DFT results

| Formula | Symmetry | System | Theory | IP [eV] |
|---|---|---|---|---|
| Al$_{3}$PAs$_{2}$ | No. 156 | (11$\bar{2}$0) face, d$_{slab}$ = 9.9 Å | r²SCAN | 5.71 |
| AlGaO$_{3}$ | No. 148 | (10$\bar{1}$1) face, d$_{slab}$ = 8.1 Å | GGA-PBE | 7.22 |
| zinc blende boron monophosphide | - | (110) face, d$_{slab}$ = 16.0 Å | GGA-PBE | 5.47 |
| chalcopyrite-type zinc silicon diphosphide | - | (110) face, d$_{slab}$ = 3.8 Å | DFT-LDA | 6.00 |
| Cu2InAlO4 | P-3m1 | (10-10) surface, 13.3 Å film | r²SCAN+D3(BJ)-ATM | 4.82 |
| platinum disulphide | - | neutral Pt-site vacancy in a sheet, 36-atom simulation cell | revPBE | 5.75 |
| In5As3Sb2 | I-4m2 | (100) surface, 8.9 Å film | HSE | 4.99 |
| Lu2S3 | R-3c | (0001) surface, 9.0 Å film | r²SCAN+D4 | 7.43 |